Computed values

Q: What does HSE06 give for an InGa4As3Sb2(11-20) slab (R3m, no. 160) (4.2 Å film) (remark: doubtful: it includes the strain energy of another functional's geometry)?
A: The surface formation energy is 0.42 J/m2.

Q: What does vdW-DF give for an Ir5Rh4(001) slab (I4/mmm, no. 139) (5.7 Å film) (remark: doubtful: it includes the strain energy of another functional's geometry)?
A: The surface formation energy is 2.56 J/m2.

Q: What does PET-OMat-S (machine-learned potential) give for an Y2FeIrGa4(110) slab (Amm2, no. 38) (8.9 Å film) (remark: not the ground state)?
A: The surface formation energy is 1.49 J/m2.

Task: estimate the PBEsol result for the (100) surface of TaP (I41md) (8.3 Å film).
Answer: surface formation energy 3.12 J/m2

Q: What does SevenNet-0 (machine-learned potential) give for a TiAl2(010) slab (Pmmn, no. 59) (9.4 Å film)?
A: The surface formation energy is 1.20 J/m2.

Q: What does PBEsol give for a BaZnAl3(100) slab (I-4m2, no. 119) (13.4 Å film)?
A: The surface formation energy is 0.92 J/m2.

Task: estimate the r²SCAN+SOC result for a PtPd3(100) slab (I4/mmm, no. 139) (7.8 Å film).
Answer: surface formation energy 1.82 J/m2

Task: estimate the PBEsol result for the (001) surface of YbB12 (Fm-3m) (7.5 Å film).
Answer: surface formation energy 3.89 J/m2

Q: What does GAM give for a HgZnS2(010) slab (Cm, no. 8) (9.8 Å film) (remark: doubtful: it includes the strain energy of another functional's geometry)?
A: The surface formation energy is 0.27 J/m2.

Q: What does EAM (force field) give for an Au3Ag(100) slab (I4/mmm, no. 139) (8.1 Å film)?
A: The surface formation energy is 1.03 J/m2.

Q: What does PBEsol give for a SrGa2Al(001) slab (Pnma, no. 62) (5.7 Å film)?
A: The surface formation energy is 0.87 J/m2.

Task: estimate the PBEsol result for the (101) surface of Zr5MoRh4 (P4/mmm) (12.9 Å film).
Answer: surface formation energy 2.45 J/m2

Task: estimate the PBEsol result for a Ta3Mo(100) slab (C2/m, no. 12) (13.8 Å film).
Answer: surface formation energy 2.80 J/m2

Q: What does r²SCAN give for an YRh2Sn(10-10) slab (P63/mmc, no. 194) (3.8 Å film)?
A: The surface formation energy is 1.72 J/m2.

Task: estimate the LAK result for a CoPTe(010) slab (Pca21, no. 29) (5.8 Å film) (remark: doubtful: it includes the strain energy of another functional's geometry).
Answer: surface formation energy 0.35 J/m2

Q: What does PBEsol give for a SrPdAuSi2(100) slab (I-4m2, no. 119) (4.3 Å film)?
A: The surface formation energy is 1.03 J/m2.